Simulation summary

gaseous SiO2, name: silicon dioxide by G0W0@ωB97X-D3(BJ)//ωB97X-D3(BJ) (remark: not checked against measurements) → vertical ionization energy from occupied level 5 (counted from the HOMO, degenerate levels as one) 30.0 eV, vertical ionization energy from occupied level 6 (counted from the HOMO, degenerate levels as one) 30.8 eV